| Crystal | Space group | Case | Functional | Remark | Result |
|---|---|---|---|---|---|
| TiMoC | R3m | N substituting for C (site 2 of 2), 1 in 8 | r2SCAN meta-GGA | - | DOS within ~0.4 eV of EF 0.672 states/eV per atom |
| Ta₃W₃Mo | R3m | Cr_Mo defect, 1/4 substitution | r2SCAN meta-GGA | - | DOS within ~0.4 eV of EF 0.606 states/eV per atom |
| Ta₃WS₆Te₂ | P1 | neutral V_S defect (site 4 of 6), 24-site supercell | HISS | - | DOS within ~0.4 eV of EF 0.356 states/eV per atom |
| ZrCo4P2 | P42/mnm | - | HSE06 hybrid DFT | - | DOS within ~0.4 eV of EF 0.203 states/eV per atom; spin polarisation of the electronic states near the Fermi level 18.81 %; maximum atom-resolved spin moment 1.698 μ_B |
| HfZr₃Mo₂Si₄ | Amm2 | - | r2SCAN meta-GGA | - | DOS within ~0.4 eV of EF 0.358 states/eV per atom; VRH shear modulus G 111.6 GPa; VRH Young's modulus 275.9 GPa; energy relative to the composition-weighted average of Hf₂MoSi₂ and Zr₂MoSi₂ in their P4/mbm forms 0.440 meV per atom; Poisson's ratio νH in the Hill approximation 0.236; longitudinal wave speed cL in a polycrystal 6.610 km/s |
| Y₃PdNiCuAl₃ | P3 | neutral Pd_Al defect, 27-site supercell | r2SCAN meta-GGA | - | DOS within ~0.4 eV of EF 0.643 states/eV per atom |
| SrWGaO₅ | C2/c | Ta_W defect, 1/4 substitution | r2SCAN+D3(BJ) | - | DOS within ~0.4 eV of EF 0.262 states/eV per atom |
| Mg2Mo3O8 | P63mc | Mn substituting for Mo, 1 in 6 | DFT (PBEsol) | doubtful: a label or description may not fit the structure that was computed | DOS within ~0.4 eV of EF 0.071 states/eV per atom; spin polarisation of the electronic states near the Fermi level -12.01 %; M_tot per cell 1 μ_B; maximum atom-resolved spin moment 1.190 μ_B |